HISS run on O_i near the SiO2/4H-SiC interface, polar (0001) and (000-1) faces, 0.7 Å into the amorphous SiO2 from interface 1, the Si face, (0001), of 4H-SiC against SiO2, bonded to 1 C + 1 Si at charge +2, bonded to 1 Si at charge -2 (remark: one site in one model; a metastable level in HSE06; the same calculation in HSE06 missed its lab check) finished: transition level above valence band of 4H-SiC (+2/+1) = 0.88 eV, transition level above valence band of 4H-SiC (+1/0) = 0.83 eV